Computed values

Crystal, Space group, Case, Method, Result
MgSb4Te7, P-3m1, -, "AMSET without the carriers' screening of phonons (r2SCAN's bands fitted to HSE06's, with spin-orbit coupling)", hole POP scattering rate at 600 K (undoped crystal) 72.1 per ps
CuGa5Te8, #111, "temperature: 600, bands: hse06, carriers: holes, doping: 19", "AMSET without the carriers' screening of phonons (r2SCAN's bands fitted to HSE06's, without spin-orbit coupling)", hole POP scattering rate at 600 K (undoped crystal) 87.7 per ps; Seebeck coefficient calculated with AMSET at 600 K and a hole concentration of 10¹⁹ cm⁻³ 524 μV/K